We ran r2SCAN on Sr3PdSb2 (Pnma) and found that its net spin moment is 0.00 μ_B/atom.